First-principles data

## Si(100)-(2×1) surface with every surface dimer terminated by one H per atom, etch step (*Si)2(*SiH)SiF + HF(g) + NH3(g) → (*Si)(*SiH)SiF2 + *SiH + NH3(g) (HF breaking the Si-Si back bond, with NH3 as the proton's relay), cell area 1.18 nm²
HSE06-D3(BJ)//r²SCAN+rVV10 results
remark: not checked against measurements
total co-adsorption energy of the two molecules in the initial state, negative for binding: -0.93 eV
energy of the separated products relative to the separated reactants: -0.64 eV
energy change from the separated reactants to the products as adsorbed, desorption not included: -0.92 eV
product desorption energy: 0.28 eV

## (101) surface of α-cristobalite SiO₂ with a single-silanol density of 4.9 nm⁻², etch step (*NH)(*O)2SiF + HF(g) + NH3(g) → (*NH)(*O)SiF2 + *OH + NH3(g) (HF breaking the Si-O back bond, with NH3 as the proton's relay; NH in place of one of the site's O neighbours), in-plane cell area of 1.63 nm²
r²SCAN+rVV10 results
remark: not checked against measurements; a lower adsorbed state, with the proton already passed, may exist
energy change on co-adsorbing the two unreacted molecules (negative means bound): -1.54 eV

## a-Si₃N₄ surface at coverages of 4.3 nm⁻² for NH₂ and 4.3 nm⁻² for NH, etch step (*N)3Si(NH2) + HF(g) + H2O(g) → (*N)3SiF + H2O(g) + NH3(g) (HF replacing NH2, with H2O as the proton's relay), scission of the 1.72 Å bond at the Si with starting Si-N bonds of 1.72, 1.75, 1.77 and 1.77 Å, in-plane cell area 1.16 nm²
RPBE//r²SCAN+rVV10 results
remark: not checked against measurements; one patch of a glass that a learned potential made; one site of one small amorphous model; the surface is metastable, as it has a lower form
energy change on co-adsorbing the two unreacted molecules (negative means bound): -0.73 eV

## (100) germanium with a 2×1 dimer reconstruction and every dimer atom singly H-terminated, etch step (*Ge)2(*GeH)GeF + HF(g) + H2O(g) → (*Ge)2GeF2 + *GeH2 + H2O(g) (HF breaking the Ge-Ge dimer bond, with H2O as the proton's relay), in-plane cell area of 1.28 nm²
r²SCAN+rVV10 results
remark: not checked against measurements
energy change on co-adsorbing the two unreacted molecules (negative means bound): -0.99 eV
E_rxn (non-interacting products minus non-interacting reactants): -0.67 eV
energy of reaction from infinitely separated reactants to surface-bound products prior to desorption: -1.02 eV
desorption energy of the gas-phase product: 0.36 eV